r²SCAN+D3(BJ) run on orthorhombic Ca3MgO4 [Cmmm], uniaxial ε_[001] = +1.6%, ε⊥ = 0 finished: ΔE vs. the undeformed cell = 2.306 meV atom⁻¹, uniaxial stress σ (positive in tension) = 3.625 GPa
PET-MAD-S 1.6 (machine-learned potential) run on tetragonal ZrGeO4 [I4_1/a], (001)-plane biaxial strain: +1.5% finished: ΔE vs. the undeformed cell = 6.625 meV atom⁻¹, avg. in-plane stress (+ = tension) = 6.617 GPa
r2SCAN run on LiCa2AgBr6 [R3], +4.5% uniaxial strain along [1-100], other dimensions held finished: ΔE vs. the undeformed cell = 6.706 meV atom⁻¹, uniaxial stress σ (positive in tension) = 1.587 GPa
PET-MAD-S 1.6+D3(BJ) (machine-learned potential) run on orthorhombic SbNbO4 [Cmc2_1], (001)-plane biaxial strain: +0.8% finished: ΔE vs. the undeformed cell = 1.180 meV atom⁻¹, avg. in-plane stress (+ = tension) = 1.728 GPa
r2SCAN run on tetragonal BiCuSeO [P4/nmm], (001)-plane biaxial strain: +1.5% finished: ΔE vs. the undeformed cell = 3.464 meV atom⁻¹, avg. in-plane stress (+ = tension) = 2.088 GPa
r2SCAN run on Li3Sb [Fm-3m], +3.6% shear strain between [110] and [001] finished: ΔE vs. the undeformed cell = 3.583 meV atom⁻¹, shear stress component = 1.819 GPa
PET-OMat-S (machine-learned potential) run on Zr2CoSi2 [C2/m], -1% uniaxial strain along [100] finished: ΔE vs. the undeformed cell = 1.046 meV atom⁻¹, uniaxial stress σ (positive in tension) = -2.129 GPa
MACE-MPA-0 (machine-learned potential) run on trigonal Ga2AsSb [P3m1], uniaxial [11-20] strain of +2.4% finished: ΔE vs. the undeformed cell = 3.164 meV atom⁻¹, uniaxial stress σ (positive in tension) = 1.573 GPa
r2SCAN run on triclinic K2SnSe3 [P-1], (001)-plane biaxial strain: -0.5% finished: ΔE vs. the undeformed cell = 0.137 meV atom⁻¹, avg. in-plane stress (+ = tension) = -0.116 GPa
OFR2 run on HfSiC2 [P3m1], +1% uniaxial strain along [0001], other dimensions held finished: ΔE vs. the undeformed cell = 0.839 meV atom⁻¹, uniaxial stress σ (positive in tension) = 2.519 GPa
BEEF-vdW run on K2NiF4-type Ca2SiO4 [I4/mmm], (100)-plane biaxial strain: +2% finished: ΔE vs. the undeformed cell = 7.032 meV atom⁻¹, avg. in-plane stress (+ = tension) = 5.213 GPa
r2SCAN run on orthorhombic PbCd3Se3Te [Pmm2], (010)-plane biaxial strain: +3% finished: ΔE vs. the undeformed cell = 9.194 meV atom⁻¹, avg. in-plane stress (+ = tension) = 1.536 GPa
PBEsol+SOC run on trigonal K2CuIrH6 [P-3m1], (0001)-plane biaxial strain: +0.5% finished: ΔE vs. the undeformed cell = 0.112 meV atom⁻¹, avg. in-plane stress (+ = tension) = 0.262 GPa
PET-OMAD-S (machine-learned potential) run on W8NbMo [P-1], -4.5% biaxial strain in the (001) plane finished: ΔE vs. the undeformed cell = 95.87 meV atom⁻¹, avg. in-plane stress (+ = tension) = -23.07 GPa
PET-OMat-S (machine-learned potential) run on SnSi3 [Pmmn], -4.5% uniaxial strain along [010], other dimensions held finished: ΔE vs. the undeformed cell = 22.42 meV atom⁻¹, uniaxial stress σ (positive in tension) = -6.849 GPa
PBEsol run on pyrite-type SiN2, +2.4% biaxial strain parallel to (001), zero out-of-plane strain finished: ΔE vs. the undeformed cell = 21.41 meV atom⁻¹, avg. in-plane stress (+ = tension) = 18.36 GPa
PBEsol+D3(BJ) run on Cs2RbTlCl4 [I4/mmm], +2% uniaxial strain along [001] finished: ΔE vs. the undeformed cell = 1.910 meV atom⁻¹, uniaxial stress σ (positive in tension) = 0.831 GPa
LDA run on bct Si [I4/mmm], +1.5% uniaxial strain along [001] finished: ΔE vs. the undeformed cell = 2.414 meV atom⁻¹, uniaxial stress σ (positive in tension) = 2.448 GPa
GAM run on tetragonal RuAl2 [I4/mmm], uniaxial ε_[110] = -2.25%, ε⊥ = 0 finished: ΔE vs. the undeformed cell = 9.437 meV atom⁻¹, uniaxial stress σ (positive in tension) = -9.275 GPa
PET-MAD-S 1.6 (machine-learned potential) run on tetragonal Rb2NaInF6 [I4/m], +3.6% biaxial strain parallel to (110), zero out-of-plane strain (remark: doubtful) finished: ΔE vs. the undeformed cell = 12.00 meV atom⁻¹, avg. in-plane stress (+ = tension) = 2.923 GPa
r²SCAN+D3(BJ)-ATM run on orthorhombic Ca3CdO4 [Pmmm], (001)-plane biaxial strain: -1% finished: ΔE vs. the undeformed cell = 2.159 meV atom⁻¹, avg. in-plane stress (+ = tension) = -2.606 GPa
r²SCAN-L run on Mg2Zn2S3Se [Pm], -0.8% uniaxial strain along [010] finished: ΔE vs. the undeformed cell = 0.462 meV atom⁻¹, uniaxial stress σ (positive in tension) = -0.541 GPa
MACE-MPA-0 (machine-learned potential) run on monoclinic Sr6Bi3IBr2 [C2/m], (001)-plane biaxial strain: +4.5% finished: ΔE vs. the undeformed cell = 20.66 meV atom⁻¹, avg. in-plane stress (+ = tension) = 1.727 GPa
MACE-MPA-0 (machine-learned potential) run on monoclinic BaPd2Sn2 [C2/m], uniaxial ε_[100] = +2.4%, ε⊥ = 0 finished: ΔE vs. the undeformed cell = 3.046 meV atom⁻¹, uniaxial stress σ (positive in tension) = 1.493 GPa